[DFT-LDA] Ni3Fe2Mn [P2/m], -2.25% biaxial strain parallel to (001): density of states within about 0.2 eV of the Fermi level = 1.235 states/eV per atom, spin polarisation near the Fermi level = 17.56 %, largest spin moment on one atom = 2.166 μB
[MS2] NbTaHf2N4 [P2/m], at 8 GPa: density of states within about 0.2 eV of the Fermi level = 0.323 states/eV per atom